LiCoO2(10-14)/ZnTe(110) heterojunction by r²SCAN+rVV10 with HSE06 band edges => valence band offset Ev(LiCoO2) − Ev(ZnTe) -1.45 eV, conduction band offset Ec(LiCoO2) − Ec(ZnTe) 0.764 eV
HfSe3(001)/Ca2Al2O5(010) heterojunction by r²SCAN+rVV10 with HSE06 band edges => valence band offset Ev(HfSe3) − Ev(Ca2Al2O5) 1.16 eV, conduction band offset Ec(HfSe3) − Ec(Ca2Al2O5) -3.30 eV